First-principles data

## Ni2 Pt6 Zn1 (space group #136)
DFT-r2SCAN results
minimum Pt–Zn interatomic distance: 2.62 Å
minimum Ni–Pt interatomic distance: 2.66 Å

## C₃HF₆KO₄S₂ (space group #15)
r2SCAN+rVV10 results
minimum H–C interatomic distance: 1.08 Å
minimum C–F interatomic distance: 1.33 Å
minimum O–S interatomic distance: 1.44 Å
minimum K–O interatomic distance: 2.64 Å

## Ag2BiAsS4 (space group Imma)
DFT-r2SCAN results
minimum As–S interatomic distance: 2.65 Å
minimum Ag–S interatomic distance: 2.69 Å
minimum Bi–S interatomic distance: 2.79 Å

## As2 Co2 Cu1 O8 (space group #2)
r2SCAN+U results
minimum As–O interatomic distance: 1.67 Å
minimum Cu–O interatomic distance: 1.90 Å
minimum Co–O interatomic distance: 2.00 Å

## Ti4Cr2Ge3C3 (space group C2/c)
DFT-r2SCAN results
minimum Cr–C interatomic distance: 2.06 Å
minimum Ti–C interatomic distance: 2.11 Å
minimum Cr–Ge interatomic distance: 2.63 Å

## Hf2Co3Sn2 (space group R3m)
DFT-r2SCAN results
minimum Co–Sn interatomic distance: 2.62 Å
minimum Hf–Co interatomic distance: 2.62 Å

## Cu1 Mg1 Sc4 (space group #123)
DFT-r2SCAN results
minimum Sc–Cu interatomic distance: 2.82 Å
minimum Sc–Mg interatomic distance: 3.21 Å

## Co1 Sn1 (space group #62)
DFT-r2SCAN results
minimum Co–Sn interatomic distance: 2.54 Å

## C₃₇H₁₈Cl₁₂O₆P₂ (space group #146)
r2SCAN+rVV10 results
minimum C–H interatomic distance: 1.08 Å
minimum C–O interatomic distance: 1.34 Å
dNN(C–C): 1.38 Å
minimum C–Cl interatomic distance: 1.71 Å
minimum P–O interatomic distance: 1.71 Å
minimum C–P interatomic distance: 1.79 Å

## C10H19Br2N3 (space group P21)
r2SCAN+rVV10 results
minimum H–N interatomic distance: 1.02 Å
minimum C–H interatomic distance: 1.08 Å
minimum C–N interatomic distance: 1.33 Å
minimum H–Br interatomic distance: 2.27 Å

## RbSn2BrCl4 (space group I4/mcm)
r2SCAN+rVV10 results
minimum Sn–Cl interatomic distance: 2.58 Å
minimum Sn–Br interatomic distance: 3.02 Å
minimum Rb–Cl interatomic distance: 3.46 Å

## As1 Ni1 Zr1 (space group #194)
DFT-r2SCAN results
minimum Ni–As interatomic distance: 2.24 Å
minimum Zr–Ni interatomic distance: 2.90 Å

## orthorhombic ruthenium sesquisilicide
DFT-r2SCAN results
minimum Ru–Si interatomic distance: 2.32 Å

## Gd1 Ge1 Ni1 (space group #62)
DFT-r2SCAN results
minimum Ni–Ge interatomic distance: 2.46 Å
minimum Gd–Ni interatomic distance: 2.91 Å

## La15FeGe9 (space group P63mc)
DFT-r2SCAN results
minimum La–Fe interatomic distance: 2.33 Å
minimum La–Ge interatomic distance: 3.09 Å

## Ge1 Mn1 O6 Ti1 (space group #102)
r2SCAN+U results
minimum Ge–O interatomic distance: 1.88 Å
minimum Mn–O interatomic distance: 1.89 Å
minimum Ti–O interatomic distance: 1.92 Å

## LiSrRhF6 (space group P312)
DFT-r2SCAN results
minimum Rh–F interatomic distance: 1.98 Å
minimum Li–F interatomic distance: 2.03 Å
minimum Sr–F interatomic distance: 2.42 Å

## Ba1 Ca3 F8 (space group #221)
DFT-r2SCAN results
minimum Ca–F interatomic distance: 2.40 Å
minimum Ba–F interatomic distance: 2.57 Å

## Ca4RhPt (space group C2/c)
DFT-r2SCAN results
minimum Ca–Rh interatomic distance: 2.86 Å
minimum Ca–Pt interatomic distance: 2.92 Å

## KZnScCl6 (space group P-31c)
r2SCAN+rVV10 results
minimum Zn–Cl interatomic distance: 2.46 Å
minimum Sc–Cl interatomic distance: 2.49 Å
minimum K–Cl interatomic distance: 3.08 Å

## RuNb3S6 (space group P6322)
DFT-r2SCAN results
minimum Ru–S interatomic distance: 2.39 Å
minimum Nb–S interatomic distance: 2.47 Å

## C₁₂H₁₀N₂O (space group #7)
r2SCAN+rVV10 results
minimum H–N interatomic distance: 1.02 Å
minimum C–H interatomic distance: 1.08 Å
minimum C–O interatomic distance: 1.23 Å
minimum C–N interatomic distance: 1.33 Å

## Li3 Na1 Nb4 O12 (space group #204)
DFT-r2SCAN results
minimum Nb–O interatomic distance: 1.98 Å
minimum Li–O interatomic distance: 2.08 Å
minimum Na–O interatomic distance: 2.68 Å

## O6 Pa1 Pu1 V1 (space group #163)
DFT-r2SCAN results
minimum V–O interatomic distance: 2.00 Å
minimum Pa–O interatomic distance: 2.18 Å
minimum Pu–O interatomic distance: 2.29 Å

## Cl9 Cs3 Na1 Pu2 (space group #164)
r2SCAN+U results
minimum Pu–Cl interatomic distance: 2.73 Å
minimum Na–Cl interatomic distance: 2.74 Å
minimum Cs–Cl interatomic distance: 3.82 Å

## La1 Na2 Te4 Tm1 (space group #10)
r2SCAN+rVV10 results
minimum Tm–Te interatomic distance: 3.06 Å
minimum Na–Te interatomic distance: 3.17 Å
minimum La–Te interatomic distance: 3.19 Å

## Al4 Ga2 Hf3 (space group #12)
DFT-r2SCAN results
minimum Ga–Al interatomic distance: 2.62 Å
minimum Hf–Al interatomic distance: 2.83 Å
minimum Hf–Ga interatomic distance: 2.83 Å

## Hg1 K2 O2 (space group #139)
DFT-r2SCAN results
minimum Hg–O interatomic distance: 1.97 Å
minimum K–O interatomic distance: 2.64 Å

## Ac1 Sc1 Te4 Tl2 (space group #10)
r2SCAN+rVV10 results
minimum Sc–Te interatomic distance: 2.99 Å
minimum Ac–Te interatomic distance: 3.27 Å
minimum Tl–Te interatomic distance: 3.34 Å

## Sr₂CoWO₆ (strontium cobalt tungstate) (space group #12)
r2SCAN+U results
minimum W–O interatomic distance: 1.92 Å
minimum Co–O interatomic distance: 2.09 Å
minimum Sr–O interatomic distance: 2.53 Å

## TbSeBr (space group Pmmn)
r2SCAN+rVV10 results
minimum Tb–Br interatomic distance: 2.82 Å
minimum Tb–Se interatomic distance: 2.84 Å

## C10H8Cu2N8 (space group P21/c)
r2SCAN+rVV10 results
minimum C–H interatomic distance: 1.08 Å
dNN(N–N): 1.17 Å
minimum C–N interatomic distance: 1.34 Å
dNN(C–C): 1.38 Å
minimum Cu–N interatomic distance: 1.90 Å